Calculated properties

PET-MAD-S 1.6 (machine-learned potential) gives Al12MoTaTi2 in No. 123 (+1.5% shear strain between [110] and [001]) a ΔE vs. the undeformed cell of 1.094 meV atom⁻¹ and a shear stress τ of 1.529 GPa.

HSE06+D3(BJ) predicts that ScInN2 in R-3m (+4.5% uniaxial strain along [1-100], other dimensions held) (remark: doubtful: it includes the strain energy of another functional's geometry) has a ΔE vs. the undeformed cell of 68.18 meV atom⁻¹.

r²SCAN gives ordered InP0.4Sb0.6 in No. 44 (-1% uniaxial strain along [010]) a ΔE vs. the undeformed cell of 0.733 meV atom⁻¹ and an axial stress under uniaxial loading (tensile positive) of -0.742 GPa.

MACE-MPA-0 (machine-learned potential) gives a sheet of MoNbSe2Te2 (+1.5% biaxial strain in its plane) a ΔE vs. the undeformed cell of 3.741 meV atom⁻¹ and a mean in-plane 2D stress (positive = tensile) of 1.065 N/m.

PET-OMAD-S (machine-learned potential) predicts that C4Ta3V in No. 11 (+1% biaxial strain in the (001) plane) has a ΔE vs. the undeformed cell of 3.086 meV atom⁻¹ and a mean in-plane normal stress in the tension-positive convention of 4.705 GPa.

MACE-MPA-0 (machine-learned potential) predicts that ordered GaSb0.5As0.5 in No. 25 (+2% biaxial strain in the (001) plane, other dimensions held) has a ΔE vs. the undeformed cell of 7.098 meV atom⁻¹ and a mean in-plane normal stress in the tension-positive convention of 2.046 GPa.

PBEsol gives In2N5Sc2Y in No. 44 (-0.8% biaxial strain in the (001) plane) a ΔE vs. the undeformed cell of 1.990 meV atom⁻¹ and a mean in-plane normal stress in the tension-positive convention of -3.225 GPa.

MACE-MPA-0 (machine-learned potential) gives Cu4In3Sn in Pmm2 (-2.4% uniaxial strain along [001]) a ΔE vs. the undeformed cell of 2.318 meV atom⁻¹ and an axial stress under uniaxial loading (tensile positive) of -1.708 GPa.